Ti2ZnGe (titanium zinc germanide) (space group P4/mmm); DFT (LDA); heat of formation -0.47 eV atom⁻¹
SrAgI2Br (space group C2); DD-RSH-CAM; computed smallest valence-to-conduction band gap at the same k-point 4.921 eV